| Formula | System | Functional | Remark | Result |
|---|---|---|---|---|
| amorphous InZnO_x (In/Zn = 1/3) | 18 In atoms, quenched sample no. 5, free of defects | LAK on r2SCAN geometries | such values missed their lab check, which had only other elements; a learned potential made the glass | overall mean magnitude of the ¹¹⁵In NMR quadrupolar coupling C_Q 197 MHz; mean absolute value of C_Q (e²qQ/h) for ¹¹⁵In in the 7 InO5 polyhedra 200 MHz; mean absolute value of C_Q (e²qQ/h) for ¹¹⁵In in the 9 InO6 polyhedra 186 MHz |
| amorphous In-Ga-Zn-O (In:Ga:Zn = 2:1:2) | 28 In atoms, quenched sample no. 7, free of defects | LAK on r2SCAN geometries | such values missed their lab check, which had only other elements; a learned potential made the glass | overall mean magnitude of the ¹¹⁵In NMR quadrupolar coupling C_Q 209 MHz; mean absolute value of C_Q (e²qQ/h) for ¹¹⁵In in the 3 InO4 polyhedra 240 MHz; mean absolute value of C_Q (e²qQ/h) for ¹¹⁵In in the 9 InO5 polyhedra 227 MHz; mean absolute value of C_Q (e²qQ/h) for ¹¹⁵In in the 16 InO6 polyhedra 192 MHz |